Zn2Ag6Sr (space group P4/mmm, No. 123)
functional: r2SCAN
mean net atomic charge of Sr from Bader analysis: 1.38 e
mean net atomic charge of Ag from Bader analysis: -0.17 e
mean net atomic charge of Zn from Bader analysis: -0.19 e

ordered Ba0.5Sr0.5Al (space group Amm2, No. 38)
functional: r2SCAN
mean net atomic charge of Ba from Bader analysis: 1.09 e
mean net atomic charge of Sr from Bader analysis: 1.28 e
mean net atomic charge of Al from Bader analysis: -1.19 e

Ni6ScSi4 (space group P-6m2, No. 187)
functional: r2SCAN
mean net atomic charge of Sc from Bader analysis: 1.62 e
mean net atomic charge of Ni from Bader analysis: -0.44 e
mean net atomic charge of Si from Bader analysis: 0.26 e

Zn2AgZr3 (space group P4/mmm, No. 123)
functional: r2SCAN
mean net atomic charge of Zr from Bader analysis: 1.13 e
mean net atomic charge of Ag from Bader analysis: -1.16 e
mean net atomic charge of Zn from Bader analysis: -1.11 e

Rh3Fe2 (space group C2/m, No. 12)
functional: r2SCAN
mean net atomic charge of Fe from Bader analysis: 0.56 e
mean net atomic charge of Rh from Bader analysis: -0.37 e

AlPtZr (space group P-62m, No. 189)
functional: r2SCAN
mean net atomic charge of Zr from Bader analysis: 1.72 e
mean net atomic charge of Pt from Bader analysis: -3.38 e
mean net atomic charge of Al from Bader analysis: 1.66 e

RhZr2 (space group Cmcm, No. 63)
functional: r2SCAN
mean net atomic charge of Zr from Bader analysis: 0.91 e
mean net atomic charge of Rh from Bader analysis: -1.82 e

La6SbP3S2 (space group C2/m, No. 12)
functional: r2SCAN+rVV10
mean net atomic charge of La from Bader analysis: 1.65 e
mean net atomic charge of Sb from Bader analysis: -1.58 e
mean net atomic charge of P from Bader analysis: -1.81 e
mean net atomic charge of S from Bader analysis: -1.46 e

RhLaP (space group I41md, No. 109)
functional: r2SCAN
mean net atomic charge of La from Bader analysis: 1.61 e
mean net atomic charge of Rh from Bader analysis: -0.70 e
mean net atomic charge of P from Bader analysis: -0.91 e

C11H17N5O (space group P-1, No. 2)
functional: r2SCAN+rVV10
mean net atomic charge of C from Bader analysis: 0.31 e
mean net atomic charge of H from Bader analysis: 0.06 e
mean net atomic charge of O from Bader analysis: -1.27 e
mean net atomic charge of N from Bader analysis: -0.62 e

GaCuBa2S4 (space group P21/m, No. 11)
functional: r2SCAN
mean net atomic charge of Ba from Bader analysis: 1.49 e
mean net atomic charge of Cu from Bader analysis: 0.51 e
mean net atomic charge of Ga from Bader analysis: 1.25 e
mean net atomic charge of S from Bader analysis: -1.19 e

IrNiSr3O6 (space group R-3c, No. 167)
functional: r2SCAN+U
mean net atomic charge of Sr from Bader analysis: 1.59 e
mean net atomic charge of Ni from Bader analysis: 1.22 e
mean net atomic charge of Ir from Bader analysis: 1.61 e
mean net atomic charge of O from Bader analysis: -1.27 e

Y4SnTe2Se (space group P2/m)
functional: r2SCAN+rVV10
mean net atomic charge of Y from Bader analysis: 1.68 e
mean net atomic charge of Sn from Bader analysis: -2.07 e
mean net atomic charge of Te from Bader analysis: -1.49 e
mean net atomic charge of Se from Bader analysis: -1.65 e

PtBa3O5 (space group P4/mbm, No. 127)
functional: r2SCAN
mean net atomic charge of Ba from Bader analysis: 1.56 e
mean net atomic charge of Pt from Bader analysis: 1.15 e
mean net atomic charge of O from Bader analysis: -1.17 e

Sc2AuSi3 (space group Fmmm)
functional: r2SCAN
mean net atomic charge of Sc from Bader analysis: 1.58 e
mean net atomic charge of Au from Bader analysis: -2.03 e
mean net atomic charge of Si from Bader analysis: -0.38 e

NiHg2Cs2Br8 (space group P-1, No. 2)
functional: r2SCAN+U+rVV10
mean net atomic charge of Cs from Bader analysis: 0.84 e
mean net atomic charge of Hg from Bader analysis: 0.71 e
mean net atomic charge of Ni from Bader analysis: 1.00 e
mean net atomic charge of Br from Bader analysis: -0.51 e

K3Br2F (space group Pnma, No. 62)
functional: r2SCAN+rVV10
mean net atomic charge of K from Bader analysis: 0.85 e
mean net atomic charge of Br from Bader analysis: -0.83 e
mean net atomic charge of F from Bader analysis: -0.88 e

CaTl2NaCl5 (space group Cmc21, No. 36)
functional: r2SCAN+rVV10
mean net atomic charge of Na from Bader analysis: 0.87 e
mean net atomic charge of Tl from Bader analysis: 0.75 e
mean net atomic charge of Ca from Bader analysis: 1.60 e
mean net atomic charge of Cl from Bader analysis: -0.79 e

ZnCoHf (space group Cmcm, No. 63)
functional: r2SCAN
mean net atomic charge of Hf from Bader analysis: 1.48 e
mean net atomic charge of Co from Bader analysis: -1.24 e
mean net atomic charge of Zn from Bader analysis: -0.24 e

bridgmanite (MgSiO3) (space group Pnma, No. 62)
functional: r2SCAN
mean net atomic charge of Mg from Bader analysis: 1.77 e
mean net atomic charge of Si from Bader analysis: 3.34 e
mean net atomic charge of O from Bader analysis: -1.70 e

Nb2BaO4 (space group Pbcm, No. 57)
functional: r2SCAN
mean net atomic charge of Ba from Bader analysis: 1.56 e
mean net atomic charge of Nb from Bader analysis: 1.82 e
mean net atomic charge of O from Bader analysis: -1.30 e

Mn3LaSr2O9 (space group C2/c, No. 15)
functional: r2SCAN+U
mean net atomic charge of Sr from Bader analysis: 1.62 e
mean net atomic charge of La from Bader analysis: 2.17 e
mean net atomic charge of Mn from Bader analysis: 1.95 e
mean net atomic charge of O from Bader analysis: -1.25 e

Cr5Ge3 (space group I4/mcm, No. 140)
functional: r2SCAN
mean net atomic charge of Cr from Bader analysis: 0.59 e
mean net atomic charge of Ge from Bader analysis: -0.99 e

Ga2CdPt2Li (space group P-3m1, No. 164)
functional: r2SCAN
mean net atomic charge of Li from Bader analysis: 0.86 e
mean net atomic charge of Pt from Bader analysis: -1.23 e
mean net atomic charge of Cd from Bader analysis: 0.44 e
mean net atomic charge of Ga from Bader analysis: 0.57 e

Ni3Ta4S16 (space group C2/m, No. 12)
functional: r2SCAN+rVV10
mean net atomic charge of Ni from Bader analysis: 0.68 e
mean net atomic charge of Ta from Bader analysis: 2.12 e
mean net atomic charge of S from Bader analysis: -0.66 e

MgTi11O20 (space group Pm)
functional: r2SCAN+U
mean net atomic charge of Mg from Bader analysis: 1.77 e
mean net atomic charge of Ti from Bader analysis: 2.21 e
mean net atomic charge of O from Bader analysis: -1.30 e

FrGdPo2 (space group R-3m)
functional: r2SCAN+rVV10
mean net atomic charge of Fr from Bader analysis: 0.73 e
mean net atomic charge of Gd from Bader analysis: 1.71 e
mean net atomic charge of Po from Bader analysis: -1.22 e

Be2ZnSe3 (space group Cc, No. 9)
functional: r2SCAN
mean net atomic charge of Zn from Bader analysis: 0.82 e
mean net atomic charge of Be from Bader analysis: 1.64 e
mean net atomic charge of Se from Bader analysis: -1.36 e

Sn2InPd7 (space group I4/mmm, No. 139)
functional: r2SCAN
mean net atomic charge of Pd from Bader analysis: -0.34 e
mean net atomic charge of In from Bader analysis: 0.83 e
mean net atomic charge of Sn from Bader analysis: 0.78 e

C20H15N3O (space group P-1)
functional: r2SCAN+rVV10
mean net atomic charge of C from Bader analysis: 0.14 e
mean net atomic charge of H from Bader analysis: 0.09 e
mean net atomic charge of O from Bader analysis: -1.24 e
mean net atomic charge of N from Bader analysis: -1.00 e

PtRuWV (space group Pmmm, No. 47)
functional: r2SCAN
mean net atomic charge of V from Bader analysis: 1.14 e
mean net atomic charge of W from Bader analysis: 0.65 e
mean net atomic charge of Ru from Bader analysis: -0.49 e
mean net atomic charge of Pt from Bader analysis: -1.29 e

Li3GdB2O6 (space group P21/c, No. 14)
functional: r2SCAN
mean net atomic charge of Li from Bader analysis: 0.90 e
mean net atomic charge of Gd from Bader analysis: 2.21 e
mean net atomic charge of B from Bader analysis: 2.41 e
mean net atomic charge of O from Bader analysis: -1.62 e